Computed values

formula, symmetry, case, theory, result
MgCoTi2O6, R3, +3.6% uniaxial strain along [1-100], DFT (PBE), largest local magnetic moment (spin contribution) 2.490 μB; elastic strain energy 8.241 meV atom⁻¹; σ_uniaxial (tensile > 0) 7.192 GPa
orthorhombic RbMnTa2O7, Pmc21, -, DFT (r2SCAN), largest local magnetic moment (spin contribution) 3.910 μB
trigonal VMoBr6, P-31m, -, hybrid DFT (HSE06), largest local magnetic moment (spin contribution) 2.082 μB
cubic Sr2CoWS6, Fm-3m, at p = 8 GPa, DFT (PBE), largest local magnetic moment (spin contribution) 0.798 μB